Q: What does r²SCAN give for N substituting for O in monoclinic hafnia (charge -1, on the O site with 4 Hf at 2.14 to 2.25 Å) (remark: such values missed their lab check, which had only other elements; the frozen core may make Hf's shifts 10 to 20% too large)?
A: The initial-state Hf 4f binding-energy shift from the perfect crystal (mean over 2 atoms 2.1 Å from the defect's centre) is -0.52 eV, the initial-state Hf 4f binding-energy shift from the perfect crystal (one atom 2.2 Å from the defect's centre, the lower in value of 2 sorts there) is -0.48 eV and the initial-state Hf 4f binding-energy shift from the perfect crystal (one atom 2.2 Å from the defect's centre, the higher in value of 2 sorts there) is -0.41 eV.